Relaxed structures from a DFT study of a vacancy of O in ZrSiO4 (I41/amd)

They can include metastable forms and reference structures, such as a clean host or a free molecule. Learned potentials proposed many of the starting structures, and made any amorphous part.

A periodic cell (O119Si30Zr30, charge -2), relaxed in HSE06:
179
Lattice="-9.9342 3.3114 -8.982 3.3114 9.9342 8.982 9.9342 -3.3114 -8.982" pbc="T T T"
O 0.114 0.425 -16.823
Si 0.022 1.619 -15.729
O -1.206 1.609 -14.656
O 1.218 1.66 -14.626
Zr -3.315 1.637 -14.224
O 3.309 -0.417 -13.741
O -0.013 3.746 -13.148
Zr -0.003 1.643 -12.72
O -4.52 1.672 -12.32
O -2.096 1.657 -12.298
O 2.09 1.674 -12.289
O 2.088 4.943 -11.662
Zr 6.626 -1.663 -11.227
Si -3.324 1.658 -11.23
Si 3.309 1.667 -11.219
Zr 0.003 4.973 -11.228
O -0.015 0.443 -10.795
O -6.62 2.874 -10.833
O -0.016 2.875 -10.804
O -3.331 2.873 -10.154
O 3.307 7.015 -10.228
O 3.308 0.448 -10.145
O 3.307 2.877 -10.137
Si -0.033 1.661 -9.722
Si 6.62 1.661 -9.733
Zr -3.316 4.967 -9.73
Zr 3.313 4.994 -9.731
O 5.411 -1.652 -9.307
O 7.841 -1.656 -9.308
O -5.399 4.965 -9.303
O -1.217 4.967 -9.314
O 1.215 4.971 -9.309
O 5.421 4.972 -9.319
O -1.251 1.659 -8.653
O 1.195 1.66 -8.655
O 5.404 1.66 -8.655
O 1.184 8.279 -8.606
Zr 3.935 8.279 -8.372
Zr -3.419 1.652 -8.252
Si 6.627 -1.652 -8.232
Zr 3.299 1.673 -8.233
Si -6.619 4.966 -8.232
Si -0.002 4.967 -8.235
O 3.312 -0.431 -7.813
O -3.323 3.748 -7.817
O 3.303 3.766 -7.804
O -3.311 6.175 -7.811
O 3.427 6.199 -7.841
O 6.631 -0.43 -7.163
O 0.002 3.748 -7.165
O 6.621 3.738 -7.162
O -6.623 6.191 -7.165
O -6.637 3.772 -7.135
O -0.024 6.167 -7.148
O 6.608 6.159 -7.132
Zr 0.076 8.279 -6.775
Zr -0.024 1.66 -6.744
Zr 6.62 1.655 -6.737
Si -3.314 4.96 -6.735
Si 3.335 5.005 -6.747
O -4.498 1.653 -6.342
O -2.082 1.658 -6.306
O 2.091 1.66 -6.326
O 4.523 1.663 -6.322
O 8.719 1.656 -6.319
O -4.523 8.277 -6.312
O -2.089 8.277 -6.34
O 4.528 8.278 -6.248
O 1.971 8.275 -6.111
O -2.1 4.949 -5.657
O -4.529 4.969 -5.656
O 2.106 5.015 -5.677
O 8.719 4.961 -5.657
O 4.532 4.962 -5.645
Si -3.289 8.277 -5.251
Si 9.934 1.65 -5.241
Si -3.306 1.658 -5.246
Si 3.304 1.663 -5.247
Zr -6.626 4.958 -5.234
Zr 0.003 4.983 -5.246
Zr 6.624 4.974 -5.23
Si 3.281 8.275 -5.22
O 0 0.448 -4.821
O 6.629 0.44 -4.824
O 0.005 2.881 -4.83
O 6.626 2.87 -4.82
O -0.058 7.038 -4.787
O 6.62 7.041 -4.758
O -6.623 7.058 -4.828
O -0.056 9.512 -4.788
O 3.308 0.443 -4.179
O -3.326 2.871 -4.162
O 3.306 2.877 -4.173
O 9.937 2.868 -4.166
O -3.295 7.062 -4.171
O -3.297 9.495 -4.177
O 3.338 7.061 -4.121
O 3.337 9.492 -4.123
Si 0 1.669 -3.749
Si 6.625 1.653 -3.745
Zr -3.31 4.974 -3.736
Zr 3.316 4.969 -3.737
Zr 9.947 4.968 -3.73
Si -6.623 8.269 -3.746
Si -0.014 8.276 -3.747
Si 6.621 8.279 -3.718
O -1.218 4.946 -3.314
O -5.408 4.983 -3.311
O 1.217 4.962 -3.323
O 5.409 4.952 -3.313
O 7.844 4.955 -3.311
O -1.223 1.68 -2.682
O 1.217 1.681 -2.678
O 5.41 1.656 -2.67
O 7.84 1.655 -2.667
O -5.405 8.254 -2.679
O 1.21 8.277 -2.67
O -1.214 8.271 -2.645
O 5.413 8.283 -2.631
O 7.841 8.278 -2.643
Zr 3.309 1.616 -2.25
Si 0.002 4.957 -2.244
Si 6.625 4.963 -2.238
Zr -3.309 8.32 -2.248
Zr 3.311 8.277 -2.242
O -3.306 10.374 -1.85
O 3.316 3.745 -1.824
O -3.317 3.752 -1.822
O 9.95 3.755 -1.832
O -3.306 6.185 -1.826
O 3.311 6.178 -1.81
O 9.949 6.179 -1.832
O 0.005 3.748 -1.161
O 6.613 3.744 -1.167
O 0.004 6.175 -1.168
O 6.612 6.184 -1.17
O -0.023 10.374 -1.174
Zr 0.002 1.63 -0.752
Zr -0.007 8.275 -0.754
Si 3.316 4.954 -0.745
Si 9.961 4.967 -0.728
Zr 6.623 8.28 -0.738
Si -3.591 11.591 -0.687
O 2.109 1.649 -0.338
O -2.088 8.275 -0.314
O 2.089 8.276 -0.326
O 4.523 8.281 -0.318
O -2.097 4.965 0.327
O 2.097 4.958 0.331
O 4.529 4.964 0.335
O 8.68 4.967 0.279
O -2.211 11.589 0.298
Zr 0.001 4.951 0.749
Zr 6.646 4.967 0.755
Si -3.309 8.276 0.754
Si 3.304 8.278 0.752
O -0.008 2.86 1.179
O 0.002 7.055 1.171
O 6.623 7.073 1.167
O -0.011 9.488 1.164
O 3.304 7.06 1.825
O 9.916 7.081 1.835
O 3.303 9.494 1.825
Zr 3.321 4.964 2.245
Si -0.003 8.275 2.245
Si 6.624 8.287 2.249
Zr -3.34 11.588 2.283
O 1.216 4.959 2.666
O 1.215 8.28 3.318
O 5.401 8.28 3.31
O 7.84 8.295 3.319
Zr 3.317 8.281 3.746
O 3.309 6.175 4.16
O -0.005 10.376 4.817
Zr 6.629 8.279 5.275
O 2.107 8.279 5.645
O 4.526 8.278 5.623
Si 3.333 8.279 6.73
O 3.307 9.543 7.736

A periodic cell (O119Si30Zr30, charge +1, net moment 1 μB), relaxed in HSE06:
179
Lattice="-9.9342 3.3114 -8.982 3.3114 9.9342 8.982 9.9342 -3.3114 -8.982" pbc="T T T"
O -0.017 0.433 -16.795
Si -0.006 1.653 -15.722
O -1.225 1.653 -14.647
O 1.208 1.655 -14.643
Zr -3.311 1.685 -14.218
O 3.307 -0.439 -13.805
O -0.007 3.749 -13.138
Zr 0.002 1.656 -12.727
O -4.519 1.634 -12.314
O -2.102 1.634 -12.314
O 2.091 1.656 -12.304
O 2.088 4.962 -11.633
Zr 6.621 -1.645 -11.24
Si -3.31 1.649 -11.226
Si 3.304 1.658 -11.224
Zr -0.003 4.973 -11.213
O 0.001 0.443 -10.812
O -6.616 2.869 -10.811
O -0.007 2.881 -10.795
O -3.306 2.867 -10.152
O 3.308 0.441 -10.148
O 3.301 2.872 -10.145
O 3.312 7.064 -10.144
Si -0.001 1.656 -9.732
Si 6.624 1.663 -9.731
Zr -3.311 4.969 -9.722
Zr 3.303 4.967 -9.718
O 5.409 -1.633 -9.319
O 7.841 -1.633 -9.319
O -5.407 4.969 -9.31
O -1.215 5.017 -9.268
O 1.208 5.017 -9.268
O 5.4 4.971 -9.308
O -1.215 1.646 -8.652
O 1.212 1.649 -8.651
O 5.408 1.66 -8.655
O 1.209 8.292 -8.672
Si 6.625 -1.615 -8.248
Zr -3.315 1.658 -8.232
Zr 3.314 1.654 -8.232
Si -6.623 4.967 -8.234
Si -0.004 5.011 -8.185
Zr 3.326 8.274 -8.24
O 3.312 -0.445 -7.814
O -3.308 3.754 -7.812
O 3.303 3.752 -7.808
O -3.317 6.186 -7.808
O 3.311 6.185 -7.806
O 6.623 -0.421 -7.151
O -6.625 3.752 -7.157
O 6.619 3.759 -7.153
O -6.622 6.181 -7.154
O 6.616 6.188 -7.153
O -0.002 3.755 -7.144
O -0.002 6.201 -7.037
Zr 0.001 1.618 -6.759
Zr -0.002 8.355 -6.839
Zr 6.624 1.673 -6.735
Si -3.31 4.969 -6.733
Si 3.305 4.967 -6.731
O -4.526 1.662 -6.32
O -2.09 1.659 -6.32
O 2.091 1.652 -6.316
O 4.526 1.658 -6.317
O 8.719 1.654 -6.316
O -2.058 8.239 -6.3
O 2.053 8.238 -6.3
O -4.509 8.283 -6.323
O 4.503 8.284 -6.325
O -4.524 4.967 -5.654
O -2.088 4.971 -5.657
O 2.083 4.969 -5.654
O 4.518 4.966 -5.652
O 8.718 4.968 -5.658
Si -3.309 1.66 -5.245
Si 3.31 1.654 -5.24
Si 9.933 1.652 -5.235
Zr -0.002 4.831 -5.227
Zr -6.629 4.966 -5.241
Zr 6.623 4.971 -5.238
Si -3.297 8.275 -5.242
Si 3.292 8.275 -5.242
O -0.002 9.404 -4.871
O 0.002 0.419 -4.828
O 6.628 0.44 -4.81
O 0.001 2.836 -4.819
O 6.628 2.871 -4.816
O -6.627 7.059 -4.816
O 6.617 7.066 -4.822
O 3.318 0.437 -4.164
O -3.301 2.877 -4.167
O 3.301 2.871 -4.163
O 9.933 2.868 -4.158
O -3.309 7.063 -4.162
O 3.304 7.062 -4.161
O -3.303 9.492 -4.166
O 3.299 9.492 -4.168
Zr 9.935 4.969 -3.754
Si 0.003 1.612 -3.736
Si 6.628 1.66 -3.734
Zr -3.33 4.973 -3.741
Zr 3.324 4.966 -3.74
Si -6.633 8.271 -3.735
Si -0.003 8.292 -3.709
Si 6.623 8.281 -3.745
O -1.201 5.011 -3.353
O 1.197 5.009 -3.353
O -5.414 4.969 -3.32
O 5.408 4.967 -3.322
O 7.839 4.971 -3.324
O -1.214 1.643 -2.67
O 1.219 1.64 -2.668
O 5.41 1.66 -2.662
O -5.416 8.276 -2.661
O -1.227 8.276 -2.664
O 1.222 8.277 -2.665
O 5.409 8.281 -2.666
O 7.839 8.283 -2.67
O 7.84 1.657 -2.65
Zr 3.317 1.652 -2.246
Si -0.002 4.989 -2.247
Si 6.625 4.969 -2.245
Zr -3.335 8.282 -2.243
Zr 3.328 8.278 -2.245
O -3.3 3.764 -1.834
O 3.298 3.754 -1.832
O 9.932 3.759 -1.838
O -3.312 6.189 -1.828
O 3.307 6.181 -1.827
O 9.934 6.197 -1.841
O -3.313 10.374 -1.827
O 0 3.759 -1.191
O 6.622 3.755 -1.164
O -0.001 6.194 -1.165
O 6.621 6.184 -1.168
O -0.001 10.366 -1.169
Zr 0.003 1.656 -0.751
Si 9.933 4.98 -0.779
Si 3.304 4.965 -0.749
Zr -0.003 8.279 -0.719
Zr 6.626 8.281 -0.749
Si -3.308 11.59 -0.75
O 2.095 1.655 -0.33
O -2.101 8.283 -0.326
O 2.097 8.272 -0.33
O 4.53 8.269 -0.33
O -2.094 4.975 0.328
O 2.092 4.965 0.33
O 4.523 4.962 0.326
O 8.723 4.981 0.311
O -4.526 11.592 0.328
O -2.096 11.589 0.33
Zr 6.605 4.963 0.741
Si 3.313 8.262 0.745
Zr -0.001 4.964 0.753
Si -3.317 8.286 0.75
O -0.001 2.867 1.161
O -0.001 7.064 1.172
O 6.641 7.055 1.171
O 0.002 9.493 1.172
O 3.315 7.051 1.826
O 9.935 7.095 1.807
O 3.314 9.479 1.821
Si 6.629 8.274 2.245
Zr -3.315 11.593 2.248
Zr 3.309 4.959 2.251
Si 0.001 8.278 2.251
O 1.214 4.961 2.667
O 1.218 8.274 3.324
O 5.414 8.271 3.323
O 7.849 8.273 3.32
Zr 3.315 8.258 3.743
O 3.306 6.173 4.167
O 0 10.379 4.812
Zr 6.621 8.276 5.238
O 2.097 8.274 5.66
O 4.528 8.27 5.659
Si 3.312 8.275 6.736
O 3.315 9.493 7.813

A periodic cell (O119Si30Zr30, charge +2), relaxed in HSE06:
179
Lattice="-9.9342 3.3114 -8.982 3.3114 9.9342 8.982 9.9342 -3.3114 -8.982" pbc="T T T"
O -0.007 0.412 -16.803
Si 0.009 1.629 -15.729
O -1.216 1.65 -14.671
O 1.219 1.64 -14.647
O 3.296 -0.436 -13.804
O 0.019 3.758 -13.133
Zr 0.016 1.668 -12.741
O -4.534 1.825 -12.39
O -2.085 1.827 -12.39
O 2.089 1.659 -12.301
O 2.091 4.959 -11.628
Si -3.31 1.748 -11.346
Zr 6.62 -1.647 -11.226
Si 3.303 1.658 -11.223
Zr 0.008 4.969 -11.204
O -0.055 0.441 -10.826
O -6.608 2.866 -10.803
O -0.017 2.882 -10.78
O 3.303 0.443 -10.147
O -3.306 2.719 -10.077
O 3.296 2.871 -10.142
O 3.311 7.054 -10.141
Si -0.035 1.643 -9.733
Si 6.628 1.662 -9.723
Zr -3.304 4.987 -9.722
Zr 3.304 4.962 -9.713
O 5.406 -1.637 -9.322
O 7.846 -1.644 -9.321
O -5.386 4.956 -9.307
O -1.222 5.018 -9.251
O 1.203 5.027 -9.255
O 5.407 4.98 -9.309
O -1.26 1.597 -8.655
O 1.182 1.632 -8.652
O 5.408 1.67 -8.652
O 1.208 8.291 -8.66
Si 6.626 -1.611 -8.262
Zr 3.309 1.654 -8.239
Si -6.61 4.957 -8.236
Si -0.006 5.021 -8.166
Zr 3.332 8.26 -8.249
Zr -3.319 1.732 -8.105
O 3.292 -0.442 -7.826
O -3.301 3.783 -7.791
O 3.301 3.752 -7.811
O -3.308 6.203 -7.807
O 3.31 6.185 -7.798
O 6.626 -0.407 -7.176
O -6.608 3.738 -7.162
O -6.609 6.17 -7.154
O 6.612 6.199 -7.153
O -0.015 3.74 -7.147
O 6.621 3.773 -7.149
O -0.002 6.201 -6.999
Zr 0.014 1.588 -6.764
Zr 0.001 8.389 -6.839
Zr 6.623 1.701 -6.741
Si -3.302 5.006 -6.714
Si 3.304 4.963 -6.728
O 8.73 1.645 -6.317
O -4.525 1.683 -6.288
O -2.098 1.671 -6.289
O 2.087 1.655 -6.323
O 4.522 1.664 -6.324
O -2.014 8.24 -6.265
O 2.011 8.23 -6.265
O -4.48 8.297 -6.324
O 4.477 8.291 -6.328
O 2.08 4.954 -5.653
O 4.519 4.962 -5.652
O 8.718 5.021 -5.68
O -4.519 4.977 -5.646
O -2.08 4.981 -5.645
Zr 6.622 -1.555 -5.295
Si -3.312 1.671 -5.202
Si 3.308 1.659 -5.246
Si 9.942 1.657 -5.232
Zr 0.002 4.76 -5.224
Zr -6.62 4.964 -5.239
Zr 6.62 4.986 -5.238
Si -3.273 8.281 -5.231
Si 3.27 8.271 -5.232
O 6.63 0.497 -4.859
O 0.006 0.392 -4.835
O 0.005 2.796 -4.821
O 6.641 2.903 -4.801
O -6.62 7.053 -4.815
O 6.606 7.076 -4.823
O -0.002 9.516 -4.741
O 3.299 0.442 -4.171
O 3.307 2.869 -4.162
O 9.929 2.879 -4.165
O -3.334 7.062 -4.162
O 3.332 7.051 -4.164
O -3.268 9.499 -4.158
O 3.268 9.492 -4.162
O -3.298 2.889 -4.141
Zr 9.934 4.971 -3.756
Si 0.004 1.573 -3.732
Si 6.636 1.678 -3.74
Zr -3.33 4.986 -3.725
Zr 3.331 4.963 -3.738
Si -6.63 8.264 -3.731
Si 6.616 8.287 -3.74
O -1.191 4.996 -3.358
O 1.197 4.988 -3.359
O -5.414 4.966 -3.315
O 5.412 4.968 -3.319
O 7.844 4.978 -3.327
Si -0.003 8.996 -3.232
O -1.214 1.616 -2.672
O 1.222 1.614 -2.669
O 5.426 1.631 -2.656
O -1.244 8.137 -2.685
O 1.237 8.132 -2.693
O -5.413 8.277 -2.658
O 5.403 8.287 -2.663
O 7.835 8.285 -2.669
O 7.838 1.627 -2.639
Si 0.003 4.946 -2.254
Zr 3.318 1.644 -2.249
Si 6.631 4.969 -2.248
Zr -3.328 8.273 -2.243
Zr 3.315 8.259 -2.249
O 0.002 10.103 -1.887
O 3.307 3.738 -1.828
O -3.294 3.762 -1.821
O 9.927 3.753 -1.832
O -3.308 6.185 -1.822
O 3.306 6.165 -1.823
O 9.938 6.19 -1.837
O -3.261 10.373 -1.836
O 0.003 3.717 -1.199
O 6.632 3.746 -1.17
O 6.624 6.177 -1.165
O 0.005 6.121 -1.128
Zr 0.012 1.63 -0.758
Si 9.935 4.974 -0.776
Zr 6.616 8.283 -0.755
Si 3.308 4.949 -0.745
Zr -0.006 8.107 -0.676
Si -3.28 11.581 -0.749
O 2.11 1.644 -0.333
O -2.088 8.277 -0.313
O 2.079 8.252 -0.321
O 4.516 8.262 -0.339
O 2.096 4.947 0.336
O -2.088 4.979 0.335
O 4.529 4.951 0.329
O 8.73 4.985 0.324
O -2.055 11.549 0.326
O -4.503 11.582 0.327
Zr 6.607 4.977 0.741
Si 3.308 8.247 0.742
Zr 0.007 4.909 0.777
Si -3.317 8.296 0.752
O 0 9.51 1.086
O 0.017 2.843 1.154
O -0.003 7.06 1.194
O 6.634 7.057 1.162
O 3.313 7.038 1.825
O 9.936 7.105 1.808
O 3.31 9.465 1.815
Si -0.002 8.323 2.229
Si 6.616 8.278 2.233
Zr 3.324 4.947 2.254
Zr -3.341 11.591 2.258
O 1.222 4.952 2.667
O 1.214 8.316 3.301
O 5.405 8.266 3.317
O 7.841 8.283 3.292
Zr 3.31 8.239 3.737
O 3.305 6.162 4.165
O -0.003 10.383 4.832
Zr 6.607 8.29 5.222
O 2.094 8.257 5.654
O 4.527 8.256 5.659
Si 3.309 8.258 6.731
O 3.315 9.474 7.809

A periodic cell (O119Si30Zr30, charge +1, net moment 1 μB), relaxed in HSE06:
179
Lattice="-9.9342 3.3114 -8.982 3.3114 9.9342 8.982 9.9342 -3.3114 -8.982" pbc="T T T"
O 0.007 0.421 -16.804
Si 0.013 1.635 -15.729
O -1.206 1.657 -14.667
O 1.224 1.644 -14.647
O 3.304 -0.435 -13.8
O 0.021 3.76 -13.141
Zr 0.013 1.666 -12.74
O -4.539 1.823 -12.388
O -2.084 1.825 -12.389
O 2.092 1.658 -12.302
O 2.091 4.963 -11.643
Si -3.311 1.729 -11.35
Zr 6.624 -1.657 -11.212
Si 3.308 1.657 -11.226
Zr 0.005 4.964 -11.224
O -0.054 0.438 -10.821
O -6.612 2.867 -10.803
O -0.016 2.872 -10.793
O 3.315 7.055 -10.151
O 3.307 0.443 -10.149
O -3.311 2.705 -10.082
O 3.302 2.872 -10.147
Si -0.035 1.643 -9.73
Si 6.624 1.656 -9.723
Zr -3.311 4.982 -9.737
Zr 3.307 4.966 -9.726
O 5.407 -1.661 -9.311
O 7.843 -1.666 -9.31
O -5.392 4.951 -9.311
O -1.229 4.975 -9.295
O 1.205 4.986 -9.298
O 5.411 4.976 -9.312
O -1.263 1.603 -8.656
O 1.184 1.641 -8.654
O 5.405 1.665 -8.651
O 1.22 8.258 -8.66
Si 6.625 -1.655 -8.24
Zr 3.304 1.657 -8.241
Si -6.613 4.958 -8.236
Si -0.008 4.976 -8.22
Zr 3.312 8.267 -8.24
Zr -3.317 1.731 -8.106
O 3.293 -0.438 -7.825
O -3.309 3.779 -7.797
O 3.306 3.752 -7.817
O -3.319 6.196 -7.822
O 3.32 6.181 -7.814
O 6.625 -0.42 -7.183
O -6.607 3.74 -7.163
O -0.017 3.734 -7.169
O 6.622 3.766 -7.15
O -6.614 6.173 -7.158
O 6.614 6.195 -7.153
O -0.004 6.171 -7.1
Zr 0.012 1.629 -6.736
Zr 6.62 1.687 -6.746
Si -3.314 5.006 -6.723
Si 3.315 4.966 -6.737
Zr 0.001 8.288 -6.747
O 8.726 1.645 -6.321
O -4.525 1.679 -6.285
O -2.103 1.672 -6.286
O 2.091 1.661 -6.324
O 4.521 1.664 -6.324
O -4.509 8.295 -6.315
O -2.07 8.258 -6.29
O 2.07 8.25 -6.292
O 4.509 8.29 -6.318
O -4.528 4.976 -5.654
O -2.097 4.992 -5.657
O 2.096 4.97 -5.665
O 4.529 4.963 -5.66
O 8.716 5.021 -5.677
Zr 6.622 -1.577 -5.304
Zr 0.002 4.907 -5.275
Si -3.314 1.671 -5.197
Si 3.308 1.663 -5.245
Si 9.94 1.659 -5.241
Zr -6.617 4.967 -5.238
Zr 6.618 4.983 -5.235
Si -3.297 8.281 -5.229
Si 3.295 8.273 -5.231
O 6.622 0.491 -4.869
O 0.002 0.423 -4.826
O 0.003 2.845 -4.816
O 6.633 2.899 -4.806
O -6.622 7.059 -4.819
O 6.616 7.074 -4.819
O -0.001 9.544 -4.723
O 3.292 0.447 -4.17
O 3.312 2.873 -4.162
O 9.926 2.881 -4.173
O -3.35 7.064 -4.158
O 3.35 7.056 -4.16
O -3.28 9.5 -4.155
O 3.28 9.493 -4.158
O -3.305 2.888 -4.138
Si 6.627 1.67 -3.75
Si 0 1.628 -3.739
Zr -3.311 4.984 -3.728
Zr 3.314 4.969 -3.742
Zr 9.932 4.971 -3.741
Si -6.628 8.273 -3.74
Si 6.623 8.287 -3.738
O -5.41 4.966 -3.318
O -1.209 5.004 -3.338
O 1.214 4.999 -3.34
O 5.409 4.969 -3.321
O 7.84 4.975 -3.324
Si -0.001 8.955 -3.246
O -1.215 1.633 -2.666
O 1.217 1.632 -2.666
O 5.419 1.624 -2.662
O 7.831 1.621 -2.656
O -1.249 8.125 -2.674
O 1.246 8.123 -2.677
O -5.415 8.282 -2.662
O 5.41 8.287 -2.659
O 7.839 8.282 -2.663
Si 0.003 4.953 -2.264
Zr 3.308 1.648 -2.25
Si 6.625 4.966 -2.247
Zr -3.326 8.269 -2.243
Zr 3.319 8.259 -2.244
O 0.001 10.085 -1.894
O 3.312 3.74 -1.826
O 9.926 3.745 -1.833
O -3.3 3.752 -1.814
O -3.317 6.182 -1.818
O 3.318 6.171 -1.818
O 9.936 6.176 -1.823
O -3.263 10.373 -1.835
O 0.001 3.727 -1.196
O 6.623 3.738 -1.179
O 6.623 6.175 -1.165
O 0.005 6.124 -1.123
Zr 0.007 1.636 -0.76
Si 9.934 4.957 -0.75
Zr 6.62 8.28 -0.752
Si 3.315 4.953 -0.745
Zr -0.003 8.11 -0.677
Si -3.284 11.581 -0.748
O 2.107 1.648 -0.333
O -2.086 8.275 -0.309
O 2.081 8.263 -0.313
O 4.517 8.275 -0.334
O -2.091 4.976 0.334
O 2.098 4.953 0.333
O 4.532 4.954 0.332
O 8.716 4.951 0.324
O -2.056 11.548 0.325
O -4.505 11.582 0.328
Zr 0.006 4.913 0.767
Zr 6.627 4.978 0.751
Si -3.315 8.291 0.753
Si 3.31 8.267 0.751
O -0.002 9.512 1.09
O 0.017 2.849 1.155
O -0.002 7.062 1.198
O 6.618 7.064 1.162
O 3.311 7.053 1.827
O 9.935 7.086 1.846
O 3.311 9.484 1.825
Zr 3.323 4.957 2.247
Si -0.004 8.324 2.234
Si 6.61 8.282 2.234
Zr -3.338 11.59 2.255
O 1.22 4.957 2.662
O 1.212 8.323 3.305
O 5.4 8.275 3.319
O 7.831 8.289 3.297
Zr 3.307 8.264 3.74
O 3.304 6.175 4.162
O -0.003 10.382 4.84
Zr 6.608 8.292 5.223
O 2.093 8.266 5.654
O 4.526 8.268 5.658
Si 3.309 8.267 6.733
O 3.313 9.48 7.811

A periodic cell (O119Si30Zr30, charge +2), relaxed in HSE06:
179
Lattice="-9.9342 3.3114 -8.982 3.3114 9.9342 8.982 9.9342 -3.3114 -8.982" pbc="T T T"
O -0.007 0.412 -16.803
Si 0.009 1.629 -15.729
O -1.216 1.65 -14.671
O 1.219 1.64 -14.647
O 3.296 -0.437 -13.804
O 0.019 3.758 -13.133
Zr 0.016 1.667 -12.741
O -4.535 1.824 -12.39
O -2.086 1.827 -12.39
O 2.089 1.658 -12.301
O 2.09 4.958 -11.628
Si -3.31 1.747 -11.346
Zr 6.62 -1.647 -11.226
Si 3.302 1.658 -11.223
Zr 0.008 4.968 -11.204
O -0.056 0.44 -10.826
O -6.608 2.866 -10.803
O -0.018 2.881 -10.78
O 3.303 0.442 -10.147
O -3.306 2.718 -10.077
O 3.296 2.871 -10.142
O 3.311 7.054 -10.141
Si -0.035 1.643 -9.733
Si 6.628 1.662 -9.723
Zr -3.304 4.986 -9.722
Zr 3.304 4.961 -9.713
O 5.406 -1.638 -9.322
O 7.845 -1.644 -9.321
O -5.386 4.955 -9.307
O -1.222 5.018 -9.251
O 1.203 5.026 -9.255
O 5.407 4.979 -9.309
O -1.261 1.596 -8.655
O 1.182 1.632 -8.652
O 5.408 1.669 -8.652
O 1.207 8.29 -8.66
Si 6.626 -1.611 -8.262
Zr 3.309 1.654 -8.239
Si -6.61 4.956 -8.236
Si -0.006 5.02 -8.166
Zr 3.332 8.26 -8.249
Zr -3.32 1.732 -8.105
O 3.292 -0.443 -7.826
O -3.301 3.782 -7.791
O 3.301 3.752 -7.811
O -3.308 6.202 -7.807
O 3.309 6.184 -7.798
O 6.626 -0.407 -7.176
O -6.608 3.738 -7.162
O -6.61 6.169 -7.154
O 6.611 6.198 -7.153
O -0.015 3.739 -7.147
O 6.621 3.772 -7.149
O -0.002 6.201 -6.999
Zr 0.013 1.587 -6.764
Zr 0.001 8.388 -6.839
Zr 6.623 1.7 -6.741
Si -3.302 5.005 -6.714
Si 3.304 4.962 -6.728
O 8.73 1.644 -6.317
O -4.525 1.683 -6.288
O -2.098 1.671 -6.289
O 2.087 1.655 -6.323
O 4.521 1.664 -6.324
O -2.014 8.24 -6.265
O 2.011 8.229 -6.265
O -4.48 8.296 -6.323
O 4.477 8.29 -6.328
O 2.08 4.953 -5.653
O 4.519 4.961 -5.651
O 8.717 5.021 -5.68
O -4.519 4.976 -5.646
O -2.08 4.98 -5.645
Zr 6.622 -1.555 -5.295
Si -3.312 1.671 -5.202
Si 3.308 1.658 -5.246
Si 9.942 1.656 -5.232
Zr 0.002 4.759 -5.224
Zr -6.62 4.964 -5.239
Zr 6.62 4.986 -5.238
Si -3.273 8.28 -5.231
Si 3.27 8.27 -5.232
O 6.63 0.497 -4.859
O 0.006 0.392 -4.835
O 0.005 2.795 -4.821
O 6.641 2.903 -4.801
O -6.62 7.052 -4.815
O 6.606 7.075 -4.823
O -0.002 9.515 -4.741
O 3.299 0.441 -4.171
O 3.307 2.868 -4.162
O 9.929 2.878 -4.165
O -3.334 7.062 -4.162
O 3.332 7.051 -4.164
O -3.269 9.499 -4.158
O 3.268 9.492 -4.162
O -3.298 2.889 -4.141
Zr 9.934 4.971 -3.756
Si 0.004 1.572 -3.732
Si 6.636 1.678 -3.74
Zr -3.33 4.985 -3.725
Zr 3.331 4.962 -3.738
Si -6.63 8.263 -3.731
Si 6.616 8.286 -3.74
O -1.192 4.995 -3.357
O 1.197 4.988 -3.359
O -5.414 4.965 -3.315
O 5.412 4.967 -3.318
O 7.844 4.978 -3.326
Si -0.003 8.995 -3.232
O -1.214 1.615 -2.672
O 1.222 1.613 -2.669
O 5.425 1.631 -2.656
O -1.244 8.136 -2.685
O 1.237 8.131 -2.693
O -5.414 8.277 -2.658
O 5.403 8.286 -2.662
O 7.835 8.284 -2.669
O 7.838 1.626 -2.639
Si 0.003 4.946 -2.254
Zr 3.318 1.643 -2.249
Si 6.631 4.968 -2.248
Zr -3.328 8.273 -2.243
Zr 3.315 8.258 -2.249
O 0.002 10.102 -1.887
O 3.307 3.738 -1.828
O -3.294 3.761 -1.821
O 9.926 3.753 -1.832
O -3.308 6.185 -1.822
O 3.306 6.165 -1.823
O 9.937 6.19 -1.837
O -3.262 10.373 -1.836
O 0.003 3.717 -1.199
O 6.632 3.745 -1.17
O 6.624 6.177 -1.165
O 0.005 6.12 -1.128
Zr 0.012 1.629 -0.757
Si 9.935 4.974 -0.776
Zr 6.616 8.283 -0.755
Si 3.308 4.949 -0.745
Zr -0.007 8.106 -0.676
Si -3.28 11.58 -0.749
O 2.11 1.644 -0.333
O -2.088 8.276 -0.313
O 2.079 8.251 -0.321
O 4.516 8.262 -0.338
O 2.096 4.946 0.336
O -2.088 4.978 0.335
O 4.529 4.951 0.329
O 8.73 4.984 0.324
O -2.055 11.548 0.326
O -4.504 11.581 0.327
Zr 6.607 4.977 0.742
Si 3.308 8.246 0.742
Zr 0.007 4.909 0.778
Si -3.317 8.295 0.752
O 0 9.51 1.086
O 0.017 2.842 1.154
O -0.003 7.059 1.193
O 6.634 7.056 1.162
O 3.312 7.037 1.825
O 9.936 7.104 1.808
O 3.31 9.465 1.815
Si -0.002 8.322 2.229
Si 6.616 8.277 2.233
Zr 3.323 4.947 2.255
Zr -3.342 11.591 2.258
O 1.222 4.952 2.667
O 1.214 8.316 3.301
O 5.405 8.266 3.317
O 7.841 8.283 3.292
Zr 3.309 8.238 3.737
O 3.305 6.161 4.165
O -0.004 10.383 4.832
Zr 6.607 8.289 5.222
O 2.094 8.256 5.654
O 4.527 8.255 5.659
Si 3.309 8.258 6.731
O 3.315 9.473 7.809
